DFT results

crystal; system; theory; remark; mean interatomic distance of the S-Ti bonds to the surface [Å]; Bader charge of the largest adsorbed moiety of a molecule, averaged over the molecules [e]; Δμ per cell vs. the uninhibited surface (positive for positive end outward) [e Å]
bare TiN(100); full inhibitor layer of 1-octanethiol (bound by OctSH → C8H17S* + ½ H2), 1.78 nm² cell, 5.6 molecules per nm²; r²SCAN+rVV10; the layer may not be full; 2.61; -0.52; -0.89
amorphous TiO2 with 4.1 OH per nm²; full inhibitor layer of butanethiol (bound by BuSH + OH* → C4H9S* + H2O), 1.46 nm² cell, 2.7 molecules per nm²; r²SCAN+rVV10; "one patch of a glass that a learned potential made; the full layer is unfavourable at 200 °C and 100 Pa"; 2.40; -0.42; 0.29